{"compound": "FeSi", "space_group": "P63/mmc", "method": "r2SCAN+SOC", "density of states within about 0.2 eV of the Fermi level [states/eV per atom]": 0.713, "largest spin moment on one atom [μB]": 2.211, "largest orbital moment on one atom, in size [μB]": 0.065, "energy relative to the CsCl type structure [meV/atom]": 644.7}
{"compound": "CoV", "space_group": "P21/m", "method": "HSE06 hybrid DFT", "density of states within about 0.2 eV of the Fermi level [states/eV per atom]": 0.563, "mean Fermi velocity [10⁵ m/s]": 4.650}
{"compound": "Al2AuPt2Zr3Mg", "space_group": "Amm2", "method": "WC", "density of states within about 0.2 eV of the Fermi level [states/eV per atom]": 0.408}
{"compound": "CoPt2NiSi2", "space_group": "R3m", "method": "DFT-LDA", "density of states within about 0.2 eV of the Fermi level [states/eV per atom]": 0.315}
{"compound": "RuPtO4", "space_group": "Cmmm", "method": "DFT (PBEsol)", "density of states within about 0.2 eV of the Fermi level [states/eV per atom]": 0.631}
{"compound": "Nb2CN", "space_group": "Pmma", "method": "HSEsol", "density of states within about 0.2 eV of the Fermi level [states/eV per atom]": 0.365}
{"compound": "NiPtCo2Cu2", "space_group": "P4/mmm", "system": "biaxially strained by -0.5% in the (001) plane", "method": "r2SCAN meta-GGA", "density of states within about 0.2 eV of the Fermi level [states/eV per atom]": 0.704, "spin polarisation near the Fermi level [%]": -50.14, "largest spin moment on one atom [μB]": 2.042, "energy relative to the unstrained cell [meV/atom]": 0.450, "mean in-plane stress, positive in tension [GPa]": -1.246}
{"compound": "W2NbS4Te2", "space_group": "Cm", "system": "at 4.5 GPa", "method": "r2SCAN+D3(BJ)", "density of states within about 0.2 eV of the Fermi level [states/eV per atom]": 0.378}
{"compound": "AlV2C", "space_group": "R-3m", "system": "at the lattice parameters of Ti2AlC", "method": "AM05", "density of states within about 0.2 eV of the Fermi level [states/eV per atom]": 0.877, "mean Fermi velocity [10⁵ m/s]": 2.394}
{"compound": "MoZrS4", "space_group": "Pm", "method": "r2SCAN+D3(BJ)", "density of states within about 0.2 eV of the Fermi level [states/eV per atom]": 0.571}
{"compound": "CdCaSi", "space_group": "P4/nmm", "method": "AM05", "density of states within about 0.2 eV of the Fermi level [states/eV per atom]": 0.223}
{"compound": "SnSc2Mg", "space_group": "P4/mmm", "method": "vdW-DF-C09", "density of states within about 0.2 eV of the Fermi level [states/eV per atom]": 1.056, "mean Fermi velocity [10⁵ m/s]": 2.653}
{"compound": "TiAu4Al3", "space_group": "P4/mmm", "method": "DFT-LDA", "density of states within about 0.2 eV of the Fermi level [states/eV per atom]": 0.321}
{"compound": "α-Sr2VO4", "space_group": "I4/mmm", "system": "+2.4% biaxial strain in the (100) plane", "method": "r2SCAN meta-GGA", "density of states within about 0.2 eV of the Fermi level [states/eV per atom]": 0.280, "spin polarisation near the Fermi level [%]": 98.56, "largest spin moment on one atom [μB]": 0.858, "energy relative to the unstrained cell [meV/atom]": 12.44, "mean in-plane stress, positive in tension [GPa]": 6.067}
{"compound": "Pt2TiS2Se4", "space_group": "P3m1", "system": "at 4 GPa", "method": "GFN1-xTB (tight binding)", "density of states within about 0.2 eV of the Fermi level [states/eV per atom]": 1.115}
{"compound": "NbZrSe4", "space_group": "I-4m2", "system": "under uniaxial strain of -1% in the [001] direction", "method": "DFT-LDA", "density of states within about 0.2 eV of the Fermi level [states/eV per atom]": 0.369, "energy relative to the unstrained cell [meV/atom]": 0.581, "uniaxial stress, positive in tension [GPa]": -0.782}
{"compound": "Zr3BC3", "space_group": "P4/mmm", "method": "DFT-LDA", "density of states within about 0.2 eV of the Fermi level [states/eV per atom]": 0.237}
{"compound": "Ti2ZrSe6", "space_group": "R-3", "system": "(0001) plane strained biaxially by +4.5%, remaining dimensions unchanged", "method": "rVV10", "density of states within about 0.2 eV of the Fermi level [states/eV per atom]": 0.361, "energy relative to the unstrained cell [meV/atom]": 34.80, "mean in-plane stress, positive in tension [GPa]": 4.869}
{"compound": "Rh3Sb", "space_group": "I4/mmm", "method": "r2SCAN meta-GGA", "density of states within about 0.2 eV of the Fermi level [states/eV per atom]": 1.399, "mean Fermi velocity [10⁵ m/s]": 2.391, "Drude plasma energy (mean over directions) [eV]": 4.700, "Drude plasma energy (in the basal plane) [eV]": 4.567, "Drude plasma energy (along c) [eV]": 4.957, "resistivity times mean free path, ρλ (mean over directions) [10⁻¹⁶ Ω m²]": 8.428}
{"compound": "SnNiCu2", "space_group": "P4/mmm", "method": "MS-B86bl", "density of states within about 0.2 eV of the Fermi level [states/eV per atom]": 0.428, "mean Fermi velocity [10⁵ m/s]": 7.209}
{"compound": "Sn3Si2C3", "space_group": "Fmm2", "method": "r2SCAN meta-GGA", "density of states within about 0.2 eV of the Fermi level [states/eV per atom]": 0.507}
{"compound": "Ag3Ni2", "space_group": "R-3m", "method": "DFT-LDA", "density of states within about 0.2 eV of the Fermi level [states/eV per atom]": 0.867, "spin polarisation near the Fermi level [%]": -31.13, "largest spin moment on one atom [μB]": 0.205}
{"compound": "W3S2Se4", "space_group": "P3m1", "method": "revTPSS", "remark": "doubtful", "density of states within about 0.2 eV of the Fermi level [states/eV per atom]": 0.365}
{"compound": "Sn4Ag", "space_group": "Ccce", "method": "HSE06 hybrid DFT", "density of states within about 0.2 eV of the Fermi level [states/eV per atom]": 0.423}